Formula, Space group, System, Theory, Remark, Result
WSSe, -, "sheet, double layer, 180° relative rotation, S facing a hollow of the other layer", HSE06@PBE, doubtful, CBM depth below vacuum 2.95 eV
Cs2PtC2, P-3m1, -, PBE, -, ΔHf -0.14 eV/atom
SnS2, -, "sheet, two layers, parallel, S over a deeper S", PET-OMAD-S+D3(BJ) (machine-learned potential), -, bilayer binding energy 0.466 J m⁻²
SnSb2Te4, -, "sheet, 2L, θ = 180°, Te atop Sb", r2SCAN, -, calculated bandgap energy 0.51 eV
NbVW2Ge4Si4, Pmma, 2 + 2 superlattice, PBE, -, crystal density 8.644 g/cm^3; avg. NN distance rNN 2.635 Å; lattice parameter a 8.138 Å; lattice constant b 4.653 Å; lattice parameter c 9.278 Å; mean V–neighbor distance (10 nearest neighbors) 2.666 Å
HfSTe, -, "sheet, two layers, turned 180°, Te over Hf", PBE+D3(BJ), -, DOS near EF (about ±0.2 eV) 0.223 states/eV per atom; bilayer binding energy 0.379 J m⁻²
Tl2O, -, sheet, PBE+D3(BJ), -, ionization potential 4.74 eV
Ba2TaSnO6, #225, (1+1) SL, PBEsol, -, ΔHf -2.63 eV/atom
SnSiCS, -, sheet, PBE+D3(BJ), doubtful, ionization potential 4.34 eV
LaScTaNbO8, Cm, 1 + 1 superlattice, PBEsol, -, mean Ta–neighbor distance (6 nearest neighbors) 1.990 Å; mean Nb–neighbor distance (6 nearest neighbors) 1.988 Å
Fe2TeSeS2, Pm, 1 + 1 superlattice, PBEsol, -, V/N 15.6 Å3/atom
Ge2NbSiC2Sn2, P3m1, 1 + 1 superlattice, PBEsol, -, ΔHf 0.56 eV/atom